Calculated properties

r²SCAN predicts that the CoGaHf (11-21) surface (space group P-62m) (remark: on the HfCo side of (11−21), with the saddle 0.37 eV below the gas) has a barrier to splitting gaseous N2 in r2SCAN of 0.00 eV.
r2SCAN+rVV10 predicts that Dy2Hf2O7 (space group Fd-3m) has a volume of 12.9 Å³/atom.